Simulation summary

* bilayer of WSSe (S-W-Se from the bottom) with its upper layer shifted 1/6 of the cell's long diagonal from AbA AcA stacking, sites lettered from the bottom, anions in capitals, AbA BaB is at 1/3: r2SCAN+rVV10 (remark: not checked against measurements) stacking energy relative to AbA BaB 44.29 meV per unit cell, vertical separation between the closest atomic planes of neighboring layers 3.530 Å, dipole potential step (upper vacuum relative to lower vacuum) 1381.2 mV
* Σ5 (310)[001] symmetric tilt grain boundary in rock-salt HfN: r²SCAN (remark: not checked against measurements; a lower structure may exist) work of separation (W$_{sep}$) 2.47 J m⁻²
* IrO(Me-amd)/Ir(111), Me-amd: N,N'-dimethylacetamidinate: rev-vdW-DF2 shortest Ir(adsorbate)–Ir(surface) bond length 2.48 Å, nearest surface Ir distance from adsorbate N 2.07 Å, Ir–N bond length in the adsorbate 2.06 Å, max. C-N bond length (adsorbate) 1.49 Å, C-C bond length of the adsorbed species 1.51 Å, Ir–O bond length in the adsorbate 1.73 Å
* SiC [P63mc], B on C's site at the stacking fault (4,1) on (0001), 4H polytype, Zhdanov numbers counted towards the Si face, charge -1, relative to its cubic site in the bulk on the polar fault's lower-energy side: HSE06 on r2SCAN geometries (VASP) (remark: not checked against measurements; uncertain by about 0.005 eV from the potential step across the fault) E$_{site}$ (cubic stacking, 0.3 Å from the fault midplane toward the anion face) 0.031 eV, site energy at 2.2 Å from the fault center toward the cation face (cubic stacking) -0.063 eV